Relaxed structures from a DFT study of an adlayer of NiCp on Al-terminated NiAl(100)

They can include metastable forms and reference structures, such as a clean host or a free molecule. Learned potentials proposed many of the starting structures, and made any amorphous part.

A slab (Al72C10H10Ni56), relaxed in rev-vdW-DF2 with the first 72 atoms held:
148
Lattice="12.2214 0 0 0 12.2214 0 0 0 27.5" pbc="T T F"
Al 2.037 0 6
Al 6.111 0 6
Al 10.184 0 6
Al 0 2.037 6
Al 4.074 2.037 6
Al 8.148 2.037 6
Al 2.037 4.074 6
Al 6.111 4.074 6
Al 10.184 4.074 6
Al 0 6.111 6
Al 4.074 6.111 6
Al 8.148 6.111 6
Al 2.037 8.148 6
Al 6.111 8.148 6
Al 10.184 8.148 6
Al 0 10.184 6
Al 4.074 10.184 6
Al 8.148 10.184 6
Ni 0 0 7.44
Ni 4.074 0 7.44
Ni 8.148 0 7.44
Ni 2.037 2.037 7.44
Ni 6.111 2.037 7.44
Ni 10.184 2.037 7.44
Ni 0 4.074 7.44
Ni 4.074 4.074 7.44
Ni 8.148 4.074 7.44
Ni 2.037 6.111 7.44
Ni 6.111 6.111 7.44
Ni 10.184 6.111 7.44
Ni 0 8.148 7.44
Ni 4.074 8.148 7.44
Ni 8.148 8.148 7.44
Ni 2.037 10.184 7.44
Ni 6.111 10.184 7.44
Ni 10.184 10.184 7.44
Al 2.037 0 8.881
Al 6.111 0 8.881
Al 10.184 0 8.881
Al 0 2.037 8.881
Al 4.074 2.037 8.881
Al 8.148 2.037 8.881
Al 2.037 4.074 8.881
Al 6.111 4.074 8.881
Al 10.184 4.074 8.881
Al 0 6.111 8.881
Al 4.074 6.111 8.881
Al 8.148 6.111 8.881
Al 2.037 8.148 8.881
Al 6.111 8.148 8.881
Al 10.184 8.148 8.881
Al 0 10.184 8.881
Al 4.074 10.184 8.881
Al 8.148 10.184 8.881
Ni 0 0 10.321
Ni 4.074 0 10.321
Ni 8.148 0 10.321
Ni 2.037 2.037 10.321
Ni 6.111 2.037 10.321
Ni 10.184 2.037 10.321
Ni 0 4.074 10.321
Ni 4.074 4.074 10.321
Ni 8.148 4.074 10.321
Ni 2.037 6.111 10.321
Ni 6.111 6.111 10.321
Ni 10.184 6.111 10.321
Ni 0 8.148 10.321
Ni 4.074 8.148 10.321
Ni 8.148 8.148 10.321
Ni 2.037 10.184 10.321
Ni 6.111 10.184 10.321
Ni 10.184 10.184 10.321
Al 10.185 0.001 11.762
Al 4.074 2.024 11.793
Al 8.149 2.045 11.777
Al 12.22 2.045 11.777
Al 2.04 4.064 11.777
Al 6.107 4.065 11.777
Al 10.185 4.088 11.794
Al 4.074 6.109 11.764
Al 8.165 6.117 11.787
Al 12.204 6.117 11.787
Al 10.185 8.146 11.782
Al 2.04 8.154 11.77
Al 6.107 8.154 11.77
Al 4.074 10.185 11.781
Al 8.151 10.179 11.771
Al 12.219 10.179 11.771
Al 2.053 12.217 11.788
Al 6.095 12.217 11.787
Ni 2.04 6.122 13.178
Ni 6.108 6.122 13.18
Ni 8.159 8.164 13.233
Ni 12.21 8.164 13.234
Ni 2.049 10.167 13.232
Ni 6.1 10.168 13.232
Ni 8.152 12.211 13.186
Ni 12.217 12.212 13.188
Ni 2.024 2.02 13.275
Ni 6.123 2.019 13.275
Ni 10.184 2.051 13.254
Ni 0.014 4.093 13.267
Ni 4.074 4.059 13.258
Ni 8.135 4.093 13.264
Ni 4.074 8.131 13.308
Ni 10.185 10.2 13.302
Ni 4.074 12.218 13.347
Ni 10.185 6.115 13.36
Al 10.184 0.009 14.598
Al 0.006 2.017 14.618
Al 4.073 2.038 14.64
Al 8.141 2.017 14.618
Al 2.028 4.102 14.623
Al 6.121 4.101 14.619
Al 10.184 4.07 14.645
Al 4.073 6.101 14.604
Al 2.007 8.126 14.639
Al 6.141 8.126 14.639
Al 10.185 8.172 14.643
Al 0.031 10.204 14.64
Al 4.074 10.166 14.641
Al 8.118 10.204 14.641
Al 0.053 6.132 14.667
Al 8.095 6.131 14.666
Al 1.988 12.197 14.665
Al 6.16 12.198 14.665
Ni 10.183 2.022 16.004
Ni 4.076 4.097 16.001
C 10.225 0.72 17.676
H 8.024 1.163 17.749
H 0.181 1.27 17.727
C 9.047 1.534 17.729
C 11.363 1.591 17.714
H 4.13 1.736 17.732
C 4.112 2.824 17.7
H 6.295 3.364 17.737
C 2.942 3.65 17.737
C 5.256 3.686 17.715
H 10.251 11.854 17.685
C 9.457 2.902 17.796
C 10.886 2.938 17.787
H 1.914 3.296 17.772
H 11.499 3.836 17.835
C 3.363 5.016 17.772
C 4.793 5.039 17.759
H 2.71 5.886 17.806
H 5.42 5.927 17.784
H 8.803 3.77 17.852

A slab (Al72C10H10Ni56), relaxed in rev-vdW-DF2 with the first 72 atoms held:
148
Lattice="12.2214 0 0 0 12.2214 0 0 0 27.5" pbc="T T F"
Al 2.037 0 6
Al 6.111 0 6
Al 10.184 0 6
Al 0 2.037 6
Al 4.074 2.037 6
Al 8.148 2.037 6
Al 2.037 4.074 6
Al 6.111 4.074 6
Al 10.184 4.074 6
Al 0 6.111 6
Al 4.074 6.111 6
Al 8.148 6.111 6
Al 2.037 8.148 6
Al 6.111 8.148 6
Al 10.184 8.148 6
Al 0 10.184 6
Al 4.074 10.184 6
Al 8.148 10.184 6
Ni 0 0 7.44
Ni 4.074 0 7.44
Ni 8.148 0 7.44
Ni 2.037 2.037 7.44
Ni 6.111 2.037 7.44
Ni 10.184 2.037 7.44
Ni 0 4.074 7.44
Ni 4.074 4.074 7.44
Ni 8.148 4.074 7.44
Ni 2.037 6.111 7.44
Ni 6.111 6.111 7.44
Ni 10.184 6.111 7.44
Ni 0 8.148 7.44
Ni 4.074 8.148 7.44
Ni 8.148 8.148 7.44
Ni 2.037 10.184 7.44
Ni 6.111 10.184 7.44
Ni 10.184 10.184 7.44
Al 2.037 0 8.881
Al 6.111 0 8.881
Al 10.184 0 8.881
Al 0 2.037 8.881
Al 4.074 2.037 8.881
Al 8.148 2.037 8.881
Al 2.037 4.074 8.881
Al 6.111 4.074 8.881
Al 10.184 4.074 8.881
Al 0 6.111 8.881
Al 4.074 6.111 8.881
Al 8.148 6.111 8.881
Al 2.037 8.148 8.881
Al 6.111 8.148 8.881
Al 10.184 8.148 8.881
Al 0 10.184 8.881
Al 4.074 10.184 8.881
Al 8.148 10.184 8.881
Ni 0 0 10.321
Ni 4.074 0 10.321
Ni 8.148 0 10.321
Ni 2.037 2.037 10.321
Ni 6.111 2.037 10.321
Ni 10.184 2.037 10.321
Ni 0 4.074 10.321
Ni 4.074 4.074 10.321
Ni 8.148 4.074 10.321
Ni 2.037 6.111 10.321
Ni 6.111 6.111 10.321
Ni 10.184 6.111 10.321
Ni 0 8.148 10.321
Ni 4.074 8.148 10.321
Ni 8.148 8.148 10.321
Ni 2.037 10.184 10.321
Ni 6.111 10.184 10.321
Ni 10.184 10.184 10.321
Al 0.006 2.04 11.77
Al 8.138 2.04 11.777
Al 4.069 2.053 11.788
Al 2.037 4.074 11.781
Al 6.098 4.074 11.792
Al 10.183 4.074 11.764
Al 0.006 6.107 11.77
Al 4.069 6.095 11.787
Al 8.138 6.108 11.777
Al 6.119 8.149 11.777
Al 2.031 8.15 11.771
Al 10.191 8.166 11.787
Al -0.001 10.184 11.782
Al 4.075 10.184 11.762
Al 8.162 10.185 11.794
Al 2.031 12.218 11.771
Al 6.119 12.22 11.777
Al 10.19 12.204 11.787
Ni 2.019 2.049 13.232
Ni 10.196 2.04 13.179
Ni 2.019 6.099 13.232
Ni 10.196 6.108 13.178
Ni 0.016 8.159 13.234
Ni 4.063 8.152 13.187
Ni 0.016 12.21 13.233
Ni 4.064 12.217 13.187
Ni 8.167 0.014 13.265
Ni 6.093 2.024 13.276
Ni 4.069 4.074 13.346
Ni 8.132 4.074 13.258
Ni 12.204 4.074 13.308
Ni 6.093 6.123 13.275
Ni 8.167 8.134 13.264
Ni 2.053 10.184 13.302
Ni 6.125 10.185 13.254
Ni 10.189 10.185 13.361
Al 2.057 0.03 14.64
Al 6.09 0.006 14.618
Al 8.175 2.028 14.621
Al 12.199 2.007 14.639
Al 2.018 4.074 14.641
Al 6.111 4.074 14.638
Al 10.174 4.074 14.605
Al 8.175 6.12 14.621
Al 12.199 6.141 14.639
Al 2.057 8.118 14.64
Al 6.09 8.141 14.618
Al 0.025 10.185 14.643
Al 4.083 10.184 14.598
Al 8.144 10.184 14.644
Al 10.206 0.053 14.667
Al 4.049 1.988 14.665
Al 4.05 6.16 14.665
Al 10.205 8.095 14.667
Ni 8.168 4.075 16.001
Ni 6.097 10.184 16.004
H 5.312 0.16 17.738
C 7.749 2.912 17.724
H 5.797 4.037 17.721
C 6.885 4.055 17.694
C 7.71 5.226 17.724
H 7.354 6.254 17.748
H 5.276 8.002 17.739
C 5.63 9.03 17.722
H 3.709 10.204 17.688
C 4.797 10.195 17.678
C 5.649 11.347 17.721
H 7.428 1.873 17.753
H 9.99 2.752 17.806
C 9.101 3.377 17.771
C 9.076 4.807 17.771
H 9.944 5.462 17.803
H 7.87 8.822 17.841
C 6.992 9.463 17.79
C 7.004 10.892 17.789
H 7.892 11.518 17.84

A slab (Al72C10H10Ni56), relaxed in rev-vdW-DF2 with the first 72 atoms held:
148
Lattice="12.2214 0 0 0 12.2214 0 0 0 27.5" pbc="T T F"
Al 2.037 0 6
Al 6.111 0 6
Al 10.184 0 6
Al 0 2.037 6
Al 4.074 2.037 6
Al 8.148 2.037 6
Al 2.037 4.074 6
Al 6.111 4.074 6
Al 10.184 4.074 6
Al 0 6.111 6
Al 4.074 6.111 6
Al 8.148 6.111 6
Al 2.037 8.148 6
Al 6.111 8.148 6
Al 10.184 8.148 6
Al 0 10.184 6
Al 4.074 10.184 6
Al 8.148 10.184 6
Ni 0 0 7.44
Ni 4.074 0 7.44
Ni 8.148 0 7.44
Ni 2.037 2.037 7.44
Ni 6.111 2.037 7.44
Ni 10.184 2.037 7.44
Ni 0 4.074 7.44
Ni 4.074 4.074 7.44
Ni 8.148 4.074 7.44
Ni 2.037 6.111 7.44
Ni 6.111 6.111 7.44
Ni 10.184 6.111 7.44
Ni 0 8.148 7.44
Ni 4.074 8.148 7.44
Ni 8.148 8.148 7.44
Ni 2.037 10.184 7.44
Ni 6.111 10.184 7.44
Ni 10.184 10.184 7.44
Al 2.037 0 8.881
Al 6.111 0 8.881
Al 10.184 0 8.881
Al 0 2.037 8.881
Al 4.074 2.037 8.881
Al 8.148 2.037 8.881
Al 2.037 4.074 8.881
Al 6.111 4.074 8.881
Al 10.184 4.074 8.881
Al 0 6.111 8.881
Al 4.074 6.111 8.881
Al 8.148 6.111 8.881
Al 2.037 8.148 8.881
Al 6.111 8.148 8.881
Al 10.184 8.148 8.881
Al 0 10.184 8.881
Al 4.074 10.184 8.881
Al 8.148 10.184 8.881
Ni 0 0 10.321
Ni 4.074 0 10.321
Ni 8.148 0 10.321
Ni 2.037 2.037 10.321
Ni 6.111 2.037 10.321
Ni 10.184 2.037 10.321
Ni 0 4.074 10.321
Ni 4.074 4.074 10.321
Ni 8.148 4.074 10.321
Ni 2.037 6.111 10.321
Ni 6.111 6.111 10.321
Ni 10.184 6.111 10.321
Ni 0 8.148 10.321
Ni 4.074 8.148 10.321
Ni 8.148 8.148 10.321
Ni 2.037 10.184 10.321
Ni 6.111 10.184 10.321
Ni 10.184 10.184 10.321
Al 0.005 2.04 11.771
Al 8.139 2.039 11.777
Al 4.068 2.055 11.787
Al 2.038 4.074 11.782
Al 6.096 4.074 11.794
Al 10.183 4.074 11.762
Al 0.006 6.107 11.77
Al 4.068 6.093 11.787
Al 8.139 6.11 11.777
Al 2.031 8.151 11.769
Al 6.12 8.151 11.777
Al 10.189 8.164 11.788
Al 0 10.185 11.781
Al 4.075 10.184 11.764
Al 8.161 10.185 11.793
Al 2.03 12.218 11.77
Al 6.12 12.219 11.777
Al 10.19 12.206 11.788
Ni 2.021 2.049 13.234
Ni 10.194 2.042 13.186
Ni 2.021 6.099 13.233
Ni 10.195 6.107 13.187
Ni 0.018 8.159 13.23
Ni 4.062 8.151 13.18
Ni 0.017 12.209 13.234
Ni 4.062 12.219 13.177
Ni 8.165 0.014 13.275
Ni 6.091 2.025 13.265
Ni 8.133 4.075 13.253
Ni 12.205 4.074 13.302
Ni 6.091 6.125 13.264
Ni 8.165 8.137 13.277
Ni 2.054 10.184 13.308
Ni 6.126 10.185 13.258
Ni 10.189 10.185 13.346
Ni 4.069 4.075 13.36
Al 2.06 0.03 14.639
Al 6.083 0.011 14.62
Al 8.168 2.033 14.619
Al 12.201 2.007 14.64
Al 2.012 4.074 14.643
Al 6.115 4.075 14.644
Al 10.175 4.074 14.599
Al 8.168 6.118 14.617
Al 12.202 6.141 14.64
Al 2.059 8.117 14.639
Al 6.084 8.14 14.622
Al 0.019 10.183 14.641
Al 4.084 10.186 14.605
Al 8.147 10.186 14.639
Al 10.208 0.05 14.666
Al 4.053 1.984 14.666
Al 4.053 6.165 14.667
Al 10.21 8.099 14.664
Ni 8.161 4.077 16.004
Ni 6.09 10.19 16.001
H 8.937 1.885 17.747
C 8.602 2.92 17.726
C 9.458 4.069 17.68
H 10.546 4.058 17.692
C 8.629 5.236 17.72
H 8.985 6.264 17.734
C 6.485 9.014 17.722
C 7.374 10.137 17.693
H 8.461 10.094 17.719
C 6.575 11.326 17.727
H 6.954 0.125 17.752
H 6.359 2.756 17.842
C 7.249 3.379 17.791
C 7.266 4.808 17.787
H 6.389 5.451 17.834
H 6.782 7.968 17.75
H 4.24 8.903 17.806
C 5.143 9.509 17.77
C 5.199 10.938 17.774
H 4.346 11.612 17.808

A slab (Al72C15H15Ni57), relaxed in rev-vdW-DF2 with the first 72 atoms held:
159
Lattice="12.2214 0 0 0 12.2214 0 0 0 27.5" pbc="T T F"
Al 2.037 0 6
Al 6.111 0 6
Al 10.184 0 6
Al 0 2.037 6
Al 4.074 2.037 6
Al 8.148 2.037 6
Al 2.037 4.074 6
Al 6.111 4.074 6
Al 10.184 4.074 6
Al 0 6.111 6
Al 4.074 6.111 6
Al 8.148 6.111 6
Al 2.037 8.148 6
Al 6.111 8.148 6
Al 10.184 8.148 6
Al 0 10.184 6
Al 4.074 10.184 6
Al 8.148 10.184 6
Ni 0 0 7.44
Ni 4.074 0 7.44
Ni 8.148 0 7.44
Ni 2.037 2.037 7.44
Ni 6.111 2.037 7.44
Ni 10.184 2.037 7.44
Ni 0 4.074 7.44
Ni 4.074 4.074 7.44
Ni 8.148 4.074 7.44
Ni 2.037 6.111 7.44
Ni 6.111 6.111 7.44
Ni 10.184 6.111 7.44
Ni 0 8.148 7.44
Ni 4.074 8.148 7.44
Ni 8.148 8.148 7.44
Ni 2.037 10.184 7.44
Ni 6.111 10.184 7.44
Ni 10.184 10.184 7.44
Al 2.037 0 8.881
Al 6.111 0 8.881
Al 10.184 0 8.881
Al 0 2.037 8.881
Al 4.074 2.037 8.881
Al 8.148 2.037 8.881
Al 2.037 4.074 8.881
Al 6.111 4.074 8.881
Al 10.184 4.074 8.881
Al 0 6.111 8.881
Al 4.074 6.111 8.881
Al 8.148 6.111 8.881
Al 2.037 8.148 8.881
Al 6.111 8.148 8.881
Al 10.184 8.148 8.881
Al 0 10.184 8.881
Al 4.074 10.184 8.881
Al 8.148 10.184 8.881
Ni 0 0 10.321
Ni 4.074 0 10.321
Ni 8.148 0 10.321
Ni 2.037 2.037 10.321
Ni 6.111 2.037 10.321
Ni 10.184 2.037 10.321
Ni 0 4.074 10.321
Ni 4.074 4.074 10.321
Ni 8.148 4.074 10.321
Ni 2.037 6.111 10.321
Ni 6.111 6.111 10.321
Ni 10.184 6.111 10.321
Ni 0 8.148 10.321
Ni 4.074 8.148 10.321
Ni 8.148 8.148 10.321
Ni 2.037 10.184 10.321
Ni 6.111 10.184 10.321
Ni 10.184 10.184 10.321
Al 2.029 0.007 11.767
Al 10.175 0.004 11.782
Al 0.004 2.04 11.789
Al 4.067 2.045 11.768
Al 8.15 2.035 11.778
Al 2.034 4.072 11.79
Al 6.117 4.07 11.767
Al 10.188 4.063 11.782
Al 0.011 6.108 11.783
Al 4.069 6.118 11.784
Al 8.145 6.119 11.772
Al 2.037 8.145 11.778
Al 6.114 8.157 11.784
Al 10.176 8.151 11.774
Al 0.003 10.177 11.767
Al 4.081 10.173 11.774
Al 8.136 10.181 11.784
Al 6.123 12.213 11.775
Ni 4.1 4.075 13.244
Ni 8.146 4.064 13.242
Ni 6.111 6.125 13.195
Ni 10.178 6.118 13.195
Ni 0.009 8.149 13.246
Ni 10.166 10.187 13.19
Ni 4.077 12.217 13.15
Ni 12.216 12.194 13.232
Ni 8.133 0.021 13.28
Ni 2.03 2.046 13.277
Ni 6.097 2.024 13.257
Ni 10.202 2.016 13.273
Ni 12.214 4.081 13.31
Ni 2.055 6.097 13.282
Ni 4.051 8.162 13.271
Ni 2.046 10.2 13.256
Ni 6.123 10.169 13.273
Ni 8.14 8.153 13.363
Al 4.085 2.002 14.615
Al 8.147 2.037 14.623
Al 12.212 2.001 14.642
Al 2.07 4.082 14.642
Al 6.104 4.099 14.605
Al 10.175 4.096 14.631
Al 8.152 6.09 14.614
Al 12.195 6.119 14.629
Al 10.203 8.147 14.619
Al 2.037 8.154 14.621
Al 12.191 10.195 14.609
Al 2.067 12.211 14.612
Al 4.105 6.106 14.675
Al 6.069 8.122 14.657
Al 4.079 10.23 14.654
Al 8.172 10.221 14.656
Al 6.061 12.212 14.654
Al 10.193 12.192 14.678
Ni 2.046 2.014 16.015
Ni 8.125 4.061 16.017
Ni 0.006 8.177 16.016
H 6.835 2.076 17.684
C 3.252 2.28 17.743
C 7.4 3.006 17.714
C 2.218 3.27 17.725
C 6.857 4.33 17.699
H 5.802 4.599 17.689
H 2.314 7.586 17.702
C 1.264 7.873 17.703
C 0.759 9.212 17.71
H 1.363 10.116 17.677
H 3.155 0.037 17.811
H 0.459 0.402 17.809
C 2.632 0.991 17.781
C 1.215 1.183 17.785
H 9.521 2.277 17.82
H 4.321 2.473 17.781
C 0.959 2.59 17.752
C 8.823 3.112 17.791
H 12.199 3.06 17.767
H 2.37 4.348 17.75
C 9.162 4.5 17.826
C 7.948 5.255 17.766
H 0.202 5.897 17.837
H 7.855 6.338 17.821
C 0.145 6.982 17.772
C 11.174 7.772 17.819
C 11.554 9.15 17.78
H 10.873 9.998 17.798
H 10.165 4.91 17.911
H 10.157 7.398 17.904

A slab (Al72C15H15Ni57), relaxed in rev-vdW-DF2 with the first 72 atoms held:
159
Lattice="12.2214 0 0 0 12.2214 0 0 0 27.5" pbc="T T F"
Al 2.037 0 6
Al 6.111 0 6
Al 10.184 0 6
Al 0 2.037 6
Al 4.074 2.037 6
Al 8.148 2.037 6
Al 2.037 4.074 6
Al 6.111 4.074 6
Al 10.184 4.074 6
Al 0 6.111 6
Al 4.074 6.111 6
Al 8.148 6.111 6
Al 2.037 8.148 6
Al 6.111 8.148 6
Al 10.184 8.148 6
Al 0 10.184 6
Al 4.074 10.184 6
Al 8.148 10.184 6
Ni 0 0 7.44
Ni 4.074 0 7.44
Ni 8.148 0 7.44
Ni 2.037 2.037 7.44
Ni 6.111 2.037 7.44
Ni 10.184 2.037 7.44
Ni 0 4.074 7.44
Ni 4.074 4.074 7.44
Ni 8.148 4.074 7.44
Ni 2.037 6.111 7.44
Ni 6.111 6.111 7.44
Ni 10.184 6.111 7.44
Ni 0 8.148 7.44
Ni 4.074 8.148 7.44
Ni 8.148 8.148 7.44
Ni 2.037 10.184 7.44
Ni 6.111 10.184 7.44
Ni 10.184 10.184 7.44
Al 2.037 0 8.881
Al 6.111 0 8.881
Al 10.184 0 8.881
Al 0 2.037 8.881
Al 4.074 2.037 8.881
Al 8.148 2.037 8.881
Al 2.037 4.074 8.881
Al 6.111 4.074 8.881
Al 10.184 4.074 8.881
Al 0 6.111 8.881
Al 4.074 6.111 8.881
Al 8.148 6.111 8.881
Al 2.037 8.148 8.881
Al 6.111 8.148 8.881
Al 10.184 8.148 8.881
Al 0 10.184 8.881
Al 4.074 10.184 8.881
Al 8.148 10.184 8.881
Ni 0 0 10.321
Ni 4.074 0 10.321
Ni 8.148 0 10.321
Ni 2.037 2.037 10.321
Ni 6.111 2.037 10.321
Ni 10.184 2.037 10.321
Ni 0 4.074 10.321
Ni 4.074 4.074 10.321
Ni 8.148 4.074 10.321
Ni 2.037 6.111 10.321
Ni 6.111 6.111 10.321
Ni 10.184 6.111 10.321
Ni 0 8.148 10.321
Ni 4.074 8.148 10.321
Ni 8.148 8.148 10.321
Ni 2.037 10.184 10.321
Ni 6.111 10.184 10.321
Ni 10.184 10.184 10.321
Al 2.048 0.002 11.782
Al 0.003 2.047 11.783
Al 4.072 2.039 11.79
Al 8.153 2.041 11.767
Al 2.041 4.071 11.788
Al 6.104 4.066 11.769
Al 10.186 4.076 11.778
Al 4.066 6.103 11.767
Al 8.159 6.119 11.775
Al 12.211 6.106 11.782
Al 2.039 8.156 11.767
Al 6.118 8.16 11.774
Al 10.172 8.151 11.783
Al 4.074 10.187 11.778
Al 8.15 10.176 11.784
Al 12.213 10.181 11.773
Al 6.106 12.214 11.785
Al 10.181 12.213 11.773
Ni 6.137 2.035 13.245
Ni 10.184 2.048 13.242
Ni 2.032 6.138 13.232
Ni 6.113 6.116 13.15
Ni 12.203 8.145 13.19
Ni 2.046 10.183 13.246
Ni 8.149 12.208 13.197
Ni 12.215 12.214 13.194
Ni 4.093 0.014 13.282
Ni 2.029 2.029 13.309
Ni 0.018 4.094 13.271
Ni 4.067 4.065 13.277
Ni 8.134 4.087 13.259
Ni 10.169 6.091 13.279
Ni 4.083 8.132 13.254
Ni 8.159 8.164 13.271
Ni 6.088 10.171 13.272
Ni 10.176 10.181 13.363
Al 10.19 0.023 14.617
Al 4.107 2.03 14.645
Al 8.141 2.012 14.605
Al 12.213 2.014 14.633
Al 2.027 4.108 14.641
Al 6.121 4.109 14.617
Al 10.186 4.075 14.62
Al 4.103 6.122 14.61
Al 2.007 8.137 14.61
Al 0.017 10.185 14.616
Al 4.073 10.178 14.624
Al 2.012 12.214 14.628
Al 6.14 0.005 14.676
Al 0.008 6.14 14.677
Al 8.096 6.122 14.653
Al 6.116 8.103 14.653
Al 10.207 8.111 14.655
Al 8.106 10.21 14.657
Ni 10.163 2.055 16.018
Ni 4.08 4.1 16.015
Ni 2.039 10.156 16.015
H 8.962 4.139 17.638
H 7.786 1.681 17.665
C 8.854 1.887 17.681
C 4.298 2.88 17.747
C 9.474 3.179 17.686
H 3.416 8.263 17.713
C 2.789 9.152 17.729
C 3.259 10.503 17.722
H 4.301 10.818 17.731
H 2.147 0.231 17.82
C 9.889 0.902 17.783
H 4.495 1.81 17.784
H 2.05 2.992 17.771
C 10.887 2.991 17.79
C 3.01 3.505 17.756
H 6.364 3.773 17.803
H 11.631 3.784 17.817
C 5.288 3.916 17.754
C 3.204 4.921 17.769
C 4.611 5.176 17.767
H 2.414 5.67 17.776
H 5.092 6.152 17.79
H 0.701 8.312 17.788
C 1.361 9.178 17.773
C 0.944 10.545 17.795
C 2.117 11.366 17.763
H 9.733 12.049 17.848
C 11.143 1.587 17.853
H 12.137 10.893 17.86
H 12.119 1.121 17.959

A slab (Al72C15H15Ni57), relaxed in rev-vdW-DF2 with the first 72 atoms held:
159
Lattice="12.2214 0 0 0 12.2214 0 0 0 27.5" pbc="T T F"
Al 2.037 0 6
Al 6.111 0 6
Al 10.184 0 6
Al 0 2.037 6
Al 4.074 2.037 6
Al 8.148 2.037 6
Al 2.037 4.074 6
Al 6.111 4.074 6
Al 10.184 4.074 6
Al 0 6.111 6
Al 4.074 6.111 6
Al 8.148 6.111 6
Al 2.037 8.148 6
Al 6.111 8.148 6
Al 10.184 8.148 6
Al 0 10.184 6
Al 4.074 10.184 6
Al 8.148 10.184 6
Ni 0 0 7.44
Ni 4.074 0 7.44
Ni 8.148 0 7.44
Ni 2.037 2.037 7.44
Ni 6.111 2.037 7.44
Ni 10.184 2.037 7.44
Ni 0 4.074 7.44
Ni 4.074 4.074 7.44
Ni 8.148 4.074 7.44
Ni 2.037 6.111 7.44
Ni 6.111 6.111 7.44
Ni 10.184 6.111 7.44
Ni 0 8.148 7.44
Ni 4.074 8.148 7.44
Ni 8.148 8.148 7.44
Ni 2.037 10.184 7.44
Ni 6.111 10.184 7.44
Ni 10.184 10.184 7.44
Al 2.037 0 8.881
Al 6.111 0 8.881
Al 10.184 0 8.881
Al 0 2.037 8.881
Al 4.074 2.037 8.881
Al 8.148 2.037 8.881
Al 2.037 4.074 8.881
Al 6.111 4.074 8.881
Al 10.184 4.074 8.881
Al 0 6.111 8.881
Al 4.074 6.111 8.881
Al 8.148 6.111 8.881
Al 2.037 8.148 8.881
Al 6.111 8.148 8.881
Al 10.184 8.148 8.881
Al 0 10.184 8.881
Al 4.074 10.184 8.881
Al 8.148 10.184 8.881
Ni 0 0 10.321
Ni 4.074 0 10.321
Ni 8.148 0 10.321
Ni 2.037 2.037 10.321
Ni 6.111 2.037 10.321
Ni 10.184 2.037 10.321
Ni 0 4.074 10.321
Ni 4.074 4.074 10.321
Ni 8.148 4.074 10.321
Ni 2.037 6.111 10.321
Ni 6.111 6.111 10.321
Ni 10.184 6.111 10.321
Ni 0 8.148 10.321
Ni 4.074 8.148 10.321
Ni 8.148 8.148 10.321
Ni 2.037 10.184 10.321
Ni 6.111 10.184 10.321
Ni 10.184 10.184 10.321
Al 6.121 0.003 11.782
Al 0.008 2.039 11.766
Al 4.076 2.048 11.783
Al 8.144 2.041 11.788
Al 2.039 4.074 11.778
Al 6.112 4.072 11.79
Al 10.177 4.066 11.768
Al 0.011 6.118 11.774
Al 4.067 6.106 11.785
Al 8.14 6.104 11.769
Al 2.027 8.15 11.784
Al 6.114 8.154 11.767
Al 10.192 8.159 11.775
Al 0.003 10.172 11.784
Al 4.065 10.181 11.772
Al 8.15 10.186 11.778
Al 2.033 12.213 11.773
Al 10.18 12.211 11.782
Ni 2.035 2.046 13.246
Ni 10.212 2.032 13.232
Ni 6.109 6.137 13.245
Ni 10.189 6.114 13.15
Ni 4.059 8.148 13.196
Ni 6.121 10.184 13.242
Ni 4.066 12.215 13.194
Ni 12.218 12.203 13.19
Ni 8.168 0.017 13.272
Ni 6.102 2.03 13.31
Ni 4.087 4.093 13.282
Ni 8.138 4.067 13.277
Ni 12.205 4.083 13.256
Ni 2.022 6.088 13.271
Ni 8.16 8.134 13.258
Ni 0.015 8.159 13.274
Ni 10.163 10.169 13.28
Ni 2.031 10.177 13.363
Al 2.037 0.018 14.618
Al 4.065 2.011 14.63
Al 8.183 2.027 14.639
Al 12.21 2.007 14.608
Al 2.03 4.074 14.623
Al 6.102 4.107 14.641
Al 10.194 4.104 14.613
Al 8.183 6.121 14.618
Al 6.086 8.141 14.606
Al 4.094 10.19 14.613
Al 8.147 10.184 14.623
Al 6.087 12.213 14.63
Al 10.213 0.008 14.678
Al 4.078 6.141 14.676
Al 12.175 6.116 14.654
Al 2.062 8.105 14.657
Al 10.193 8.097 14.654
Al 12.184 10.209 14.656
Ni 2.005 2.042 16.016
Ni 8.169 4.079 16.014
Ni 6.122 10.165 16.017
H 7.131 1.983 17.74
C 0.962 2.787 17.709
C 7.593 2.968 17.736
C 2.3 3.293 17.711
H 0.058 3.392 17.674
C 6.903 4.222 17.721
H 2.587 4.343 17.714
H 5.824 4.364 17.743
H 5.642 7.823 17.682
C 5.883 8.884 17.693
H 8.137 8.92 17.684
C 7.193 9.462 17.712
H 0.176 0.679 17.784
C 2.402 0.981 17.817
C 1.024 1.361 17.773
C 3.192 2.174 17.778
H 4.276 2.231 17.848
H 9.785 2.484 17.8
C 8.998 3.235 17.78
C 9.179 4.653 17.792
H 10.129 5.183 17.831
C 7.886 5.264 17.755
H 7.684 6.331 17.802
H 3.849 9.829 17.815
C 4.929 9.951 17.763
C 7.049 10.882 17.795
C 5.653 11.184 17.829
H 7.866 11.6 17.828
H 2.775 12.184 17.899
H 5.218 12.176 17.916
